DFT results

RuCo2Al3 (P4/mmm) by MGGAC -> electronic DOS in a window of about ±0.4 eV centered on the Fermi energy 0.363 states/eV per atom